When a ScGa2/aluminum phosphide (001) Schottky junction is calculated with DFT-r2SCAN, the interfacial energy γ is 0.50 J m-2.
When a NbPt2/6H-SiC(0001) Schottky junction is calculated with r²SCAN with HSE06 band edges (remark: this method failed its lab check), the Schottky barrier height for electrons is 1.34 eV and the Schottky barrier height for holes is 1.57 eV.
When a film of Fm-3m praseodymium dihydride (111) on P2_1/c lanthanum vanadate (010) is calculated with r²SCAN+rVV10, the minimum atom–atom distance between film and substrate is 2.31 Å and the interfacial dipole shift is -0.80 eV.
We ran r²SCAN with HSE06 band edges on a Zr5Te4/AlGaN2(10-10) Schottky junction (remark: this method failed its lab check) and found that its Schottky barrier height for electrons is 1.48 eV and its Schottky barrier height for holes is 2.70 eV.
We ran DFT-r2SCAN on crystalline NbZrC2 on an amorphous zirconia substrate, interfacial oxygen 7 nm⁻² (remark: a learned potential made the glass) and found that its metal work function after separation from the dielectric is 5.197 eV.
When C2 Ni5Ge3(100) on Im-3m Cr(100) is calculated with r²SCAN+rVV10, the work per unit area to separate the interface into two free surfaces is 3.44 J m-2, the minimum atom–atom distance between film and substrate is 2.39 Å and the CPD is 1.03 eV.
When Nb on In2AsP(110) is calculated with r²SCAN with HSE06 band edges (remark: this method failed a lab check: a barrier's change between two contacts on one III–V crystal; this method failed a lab check: a barrier's change between two nitrides or other such compounds on Si or Ge), the Schottky barrier height for electrons is 0.02 eV and the Schottky barrier height for holes is 0.73 eV.
We ran DFT-r2SCAN on crystalline Ta3ZrC4 on an amorphous zirconia substrate, interfacial oxygen 7 nm⁻² (remark: a learned potential made the glass; this method failed its lab check) and found that its metal gate effective work function is 3.677 eV.
When a film of I-42d cadmium tin phosphide (110) on I-42d zinc tin phosphide (110) is calculated with r²SCAN+rVV10, the reversible work per unit area to separate the interface into two free surfaces is 1.79 J m-2, the d_min across the interface is 2.37 Å and the potential step due to the interface dipole is -0.09 eV.
We ran r²SCAN+rVV10 on a film of I4_1/a strontium tungstate (101) on P-3m1 SrZn2As2(10-11) and found that its work per unit area to separate the interface into two free surfaces is 0.54 J m-2, its minimum atom–atom distance between film and substrate is 2.19 Å and its interfacial dipole shift is -1.91 eV.
Measurements on Ti on AlSb find a Schottky barrier for holes of 0.53 eV (p-type). We ran r²SCAN+rVV10 with HSE06 band edges on P63/mmc Ti(0001) on F-43m AlSb(111)B (remark: this method failed a lab check: a barrier's change between two metals on one substrate) and found that its Schottky barrier height for electrons is 1.35 eV and its Schottky barrier height for holes is 0.20 eV.
We ran DFT-r2SCAN on crystalline Ru3Mo on an amorphous hafnium oxide substrate (remark: a learned potential made the glass; this method failed its lab check) and found that its metal gate effective work function is 4.240 eV.
We ran DFT-r2SCAN on interfacial arsenic impurity on silicon lattice sites, MoSi2(110) on Si(001) (sheet concentration of 1.12×10¹⁴ atoms/cm²) (remark: an idealized interface; this method failed its lab check) and found that its ΦBn is 0.56 eV and its hole Schottky barrier height is 0.22 eV.
We ran DFT-r2SCAN on crystalline Ti3TaN4 on amorphous Al2O3 with 4.5 O/nm² between them (remark: a learned potential made the glass; this method failed its lab check) and found that its metal gate effective work function is 4.937 eV.
When a film of Im-3m vanadium(110) on I-42d CuPN2(110) is calculated with r²SCAN+rVV10, the minimum atom–atom distance between film and substrate is 1.99 Å and the interfacial dipole shift is 0.29 eV.
When a Ti2Pd3/c-BN(110) Schottky junction is calculated with DFT-r2SCAN, the interfacial energy γ is 2.80 J m-2.
When a film of Im-3m tantalum(110) on Pnnm nickel diantimonide (110) is calculated with r²SCAN+rVV10, the work per unit area to separate the interface into two free surfaces is 3.41 J m-2, the minimum atom–atom distance between film and substrate is 2.56 Å and the CPD is 0.19 eV.
We ran r²SCAN+rVV10 with HSE06 band edges on I4_1/amd tin(100) on top of P4_12_12 MgAs4(101) (remark: this method failed a lab check: a barrier's change between two metals on one substrate) and found that its Schottky barrier height for electrons is 0.67 eV and its Schottky barrier height for holes is 0.73 eV.
When a rhodium silicide/silicon(110) Schottky junction, with segregated Mo is calculated with r²SCAN with HSE06 band edges (remark: this method failed its lab check), the Schottky barrier height for electrons is 0.56 eV and the Schottky barrier height for holes is 0.56 eV.
We ran r²SCAN+rVV10 on a film of C2/m Nb6C5(110) on P6_3/mcm Y5Ge3(0001) and found that its work per unit area to separate the interface into two free surfaces is 3.38 J m-2, its minimum atom–atom distance between film and substrate is 2.39 Å and its CPD is 0.95 eV.
We ran DFT-r2SCAN on a tantalum disilicide/silicon(001) Schottky junction, with segregated B and found that its interfacial energy γ is 1.63 J m-2.
When a Ta3Sn/6H-SiC(000-1) Schottky junction is calculated with r²SCAN with HSE06 band edges (remark: this method failed its lab check), the Schottky barrier height for electrons is 1.44 eV and the Schottky barrier height for holes is 1.47 eV.
We ran DFT-HSE06 on F-43m GaAs(110) on P-4m2 AlInAs2(100) [zincblende (110)] (remark: not checked against measurements) and found that its valence band offset (film relative to the substrate) is 0.11 eV and its conduction band offset (film relative to the substrate) is 0.03 eV.
When P4/mmm TiAlN2(001) [rock salt (100)] on top of P4mm barium titanate (100) is calculated with r²SCAN+rVV10 with HSE06 band edges (remark: this method failed a lab check: a barrier's change between two metals on one substrate), the Schottky barrier height for electrons is 0.66 eV and the Schottky barrier height for holes is 2.62 eV.
We ran r²SCAN+rVV10 on AgMg(110) on Pd2Si(0001) (Fe2P structure) and found that its reversible work per unit area to separate the interface into two free surfaces is 2.28 J m-2, its effective work of adhesion min(W_sep, 2γ_metal) is 2.18 J m-2, its Young contact angle θY is 0 ° and its equilibrium interface separation deq is 2.18 Å.
When Cu2WS4 on WTe2 is calculated with r²SCAN+rVV10 with HSE06 band edges (remark: this method failed a lab check: barrier for holes), the valence band offset (bottom layer relative to the top layer) is 1.551 eV.
We ran HSE06 + spin-orbit coupling on In0.5625Al0.4375As0.5625Sb0.4375/InAs0.5P0.25Sb0.25 on GaSb(001) and found that its conduction band offset (second layer relative to the first layer) is -0.600 eV, its valence band offset (first layer relative to the second layer) is -0.074 eV, its computed band gap of the first layer is 0.896 eV and its computed band gap of the second layer is 0.222 eV.
We ran r²SCAN+rVV10 with HSE06 band edges on P6/mmm YSi2(11-20) on R-3m SmSI(0001) (remark: this method failed a lab check: a barrier's change between two metals on one substrate; 4f levels left out) and found that its Schottky barrier height for electrons is 0.41 eV and its Schottky barrier height for holes is 2.76 eV.
When a cobalt aluminide/AlGaN2(0001) Schottky junction is calculated with DFT-r2SCAN, the interfacial energy γ is 2.27 J m-2.
When interfacial antimony impurity on silicon lattice sites, Y3Si5(0001) on Si(111) (sheet concentration of 0.65×10¹⁴ atoms/cm²) is calculated with DFT-r2SCAN (remark: an idealized interface; this method failed its lab check), the segregation energy relative to bulk silicon is -0.69 eV and the dopant energy at the interface relative to that in bulk Y3Si5 is 0.29 eV.
When a ScIr/H-terminated diamond(001) Schottky junction is calculated with r²SCAN with HSE06 band edges (remark: this method failed its lab check), the Schottky barrier height for electrons is 4.89 eV and the Schottky barrier height for holes is 0.41 eV.
We ran r²SCAN+rVV10 with HSE06 band edges on the palladium(001)/hafnium oxide (210) (polar orthorhombic hafnia structure) interface and found that its Schottky barrier height for electrons is 3.31 eV.